Simulation summary

Task: estimate the LAK on r²SCAN geometries result for an O vacancy holding one H (charge 0; as H on metal; the missing O was bonded to 2 Ga and 1 Zn; nearest metals Ga at 1.8 Å, Ga at 1.8 Å, In at 3.0 Å, Zn at 3.1 Å and Zn at 4.0 Å) in low-density a-InGaZnO<sub>4</sub> (ρ = 5.24 g/cm³) (remark: not checked against measurements; a learned potential made the glass; this form is never the stable one in HSE06).
Answer: rms width of the whole ESR spectrum from In, Ga and H hyperfine coupling 759.1 mT, second-moment width √M<sub>2</sub> of the full In, Ga and H ESR hyperfine envelope omitting the nucleus with the largest share of M<sub>2</sub> 7.1 mT and participation ratio P of the spin distribution (~170-atom cell, whole cell = 1) 0.021